{"compound": "NiAuIn₂", "space_group": "R3m", "method": "HSE06", "atomic volume [Å^3/atom]": 19.6}
{"compound": "InAl₃PAs₃", "space_group": "Pmm2", "system": "P = 4 GPa", "method": "GW (G0W0 from PBEsol)", "theoretical minimum direct band gap [eV]": 1.816}
{"compound": "HfMnAu₄", "space_group": "P4/mmm", "system": "P = 8 GPa", "method": "PBEsol", "remark": "without LO-TO splitting", "highest-frequency Γ mode without LO–TO splitting [1/cm]": 207}
{"compound": "Au₃VTe₄", "space_group": "P-43m", "system": "lattice parameters set to Ag₃VTe₄ values", "method": "HISS", "wavenumber of the lowest-lying optical phonon at the Brillouin zone centre (negative if imaginary) [1/cm]": 36.21}